According to r2SCAN meta-GGA, TaAl3 intermetallic (space group I4/mmm, tetragonal) (D0₂₂, uniaxial tension along [111], other stresses relaxed) (remark: past the first instability in r2SCAN) has a σ_true at 15% tensile strain of 22.0 GPa, a σ_true at 17.5% tensile strain of 22.4 GPa, a σ_true at 20% tensile strain of 22.6 GPa, a σ_true at 22.5% tensile strain of 23.0 GPa, a σ_true at 25% tensile strain of 23.1 GPa and a σ_true at 27.5% tensile strain of 22.8 GPa. According to r2SCAN meta-GGA, InAs (indium arsenide) (space group F-43m, cubic) ([211] tensile deformation with full transverse and shear relaxation) has a σ_true at 15% tensile strain of 9.55 GPa, a σ_true at 17.5% tensile strain of 10.2 GPa, a σ_true at 20% tensile strain of 10.5 GPa, a σ_true at 21.2% tensile strain of 10.4 GPa and a σ_true at 22.5% tensile strain of 9.99 GPa.